Calculated properties

Compound & Space group & Case & Method & Electron effective mass [mₑ] \\
\hline
Ba2LaSbO6 & C2/m & - & PBEsol & 0.52 \\
In2Ga5P7 & R3m & +4.5% uniaxial strain along [1-100], other dimensions held & PBEsol & 0.08 \\